Formula, Space group, System, Functional, Remark, Result
gaseous Ti(CH3)3Cp, -, -, ωB97X-D3(BJ), -, molecular dipole moment 1.09 D
bilayer of ZrSSe (Se-Zr-S from the bottom) on ZrSe2 in AbC CaB stacking, -, "sites lettered from the bottom, anions in capitals, strained to a common lattice", optB86b-vdW, not checked against measurements, potential step ΔV (upper minus lower vacuum) 63.4 mV
wurtzite AlN, P63mc, "Pt_Al, charge +2, spin 1/2, about Cs symmetry, nucleus: N with 4 Al at 1.86 to 1.91 Å, 4.78 Å from the atom with the most spin, mean of 2 alike", DFT-HSE06, -, ¹⁴N Fermi contact hyperfine constant 2.58 MHz; ¹⁴N dipolar HFCC A_dip (A∥ = A_iso + 2A_dip) 1.08 MHz; quadrupolar coupling constant C_Q for nitrogen-14 0.06 MHz; local spin population from Voronoi analysis 0.019 electrons; l = 0 projected spin population in the atom's PAW sphere 0.001 electrons; PAW-sphere p spin population of the atom 0.013 electrons
glassy SrTiO3, -, "reaction Ti-O + NH3 → Ti-NH2 + H-O of one molecule with one Ti-O bond, at one 1.83 Å bond picked as typical, with the attacked Ti bonded to 5 O, and the leaving O to 2 Ti and 2 Sr at angles of 90°, 94° and 129° to the bond", PBE0-D3(BJ) on r2SCAN+rVV10 geometries, not checked against measurements; a learned potential made the glass; other bonds change too; the search is unsure in glasses with a metal, energy of the molecular precursor state relative to the gas-phase molecule plus the empty glass 0.53 eV
aqueous-phase scission of the Si-C linkage by H3PO4 in the Si(OSiH3)2(OH)-CH3 cluster representing a low-κ SiCOH dielectric, -, "3 further explicit waters, etchant at 1 mol/L, a second alternative to the lowest path found, dissociative path", r2SCAN-D4/SMD//B3LYP-D4, "this method missed its lab check; rough, as a constrained structure stands in for a saddle", largest free energy barrier at 25 °C measured from the reactants or any preceding minimum 176.9 kJ mol⁻¹
(111)-oriented bixbyite In2O3 with a bare surface, -, "Br atom (bonded to 2 In of the surface) of reacted HBr (split into Br (on In) and H (on O)), coverage 0.56 per nm²", PBEsol ΔSCF on r2SCAN+rVV10 geometries, not checked against measurements; other products may be lower, "E_B(Br 3d5/2) − E_B(Br 3d5/2, Br bonded to H in HBr gas) -3.30 eV"
CaF2, Fm-3m, "Y on Ca's site, net spin 0 μB at charge +1 and 1 μB at charge 0", HISS, one charge is never the lowest (negative U); from an extrapolated curve; such values missed their lab check, "Franck–Condon relaxation energy in charge state 0 after a vertical transition from charge state +1 1.67 eV; S (q = 0, from the q = +1 geometry) 39"
P at the Σ9 (111)/(-1-15)[1-10] asymmetric tilt grain boundary in fcc Cu, -, "substituting for Cu 2.2 Å from the boundary plane, one solute atom per 1.00 nm²", DFT-r2SCAN, this method missed its lab check, segregation energy ΔE_seg from a bulk Cu substitutional site (negative if bound) -0.34 eV